DFT results

compound & space group & theory & remark & energy relative to the composition-weighted average of Nb$_{2}$Co$_{2}$GaSb and Nb$_{2}$Co$_{2}$GaBi in their I-42d forms [meV/atom] \\
\hline
tetragonal BiGa$_{2}$Co$_{4}$Nb$_{4}$Sb & I-4, no. 82 & LDA & doubtful: it includes the strain energy of another functional's geometry & 1.754 \\